Computed values

compound	symmetry	functional	incompressibility [GPa]
O6 Si1 Sr1 Te1	P312, #149	r2SCAN+rVV10	126
Ba1 Ca1 Na1	P4/nmm, #129	r2SCAN+rVV10	10
In31 Os1 S32 Te16	Cm, #8	r2SCAN+rVV10	20
As2 Ca1 Ga2	R-3m, #166	r2SCAN meta-GGA	62
V2Si2O7	P-1	r2SCAN+U	175
AlZr3N2	P63/mmc	r2SCAN+rVV10	173
Mg3 Ru1 Sc2	P4/mmm, #123	r2SCAN meta-GGA	60
GdB2O4(OH)	P21/c	r2SCAN meta-GGA	170
O7 Sr1 V3	Pmmn, #59	r2SCAN+U	53
Dy1 N2 Zr1	R-3m, #166	r2SCAN meta-GGA	221
Cd3Te2S	P3m1	r2SCAN+rVV10	47
As1 Mn2	P4/nmm, #129	r2SCAN meta-GGA	75